Hf₅BSn₃ [P6₃/mcm] by SevenNet-0 (machine-learned potential) -> lowest optical phonon at the zone centre (negative if imaginary) 48.11 cm⁻¹
CdI2-type SiS₂, 2 GPa by r2SCAN (remark: doubtful) -> hole mass (harmonic mean over directions) 0.615 m_e
CaTaNbIr₃ [I4/mmm] by PET-OMat-S (machine-learned potential) (remark: without LO-TO splitting) -> highest zone-center phonon frequency 262 cm-1
Pd₄Ag₅ [C2/m] by SCAN -> formation energy -0.06 eV/atom